DFT results

r²SCAN+rVV10 predicts that a free-standing (001) film of 6 cation layers cut from monoclinic (P21/c) Hf0.5Zr0.5O2 (Hf and Zr in alternate planes, 2×1 cell, bare, doped with 2 Gd for Hf and 1 O vacancy per 53 Å² cell, dopants in the second cation layer at the face with the lower vacuum level before doping) (remark: not checked against measurements; includes a lasting rearrangement of the host) has an effective coordination number averaged over Gd sites of 5.9, a mean Gd–ligand bond length of 2.281 Å, a mean QTAIM charge of Gd of 2.10 e, a distance between the two closest Gd atoms of 3.64 Å, a minimum distance between Gd and the oxygen vacancy of 1.86 Å and a change in bond vectors far from the dopant atoms (mean) of 0.07 Å.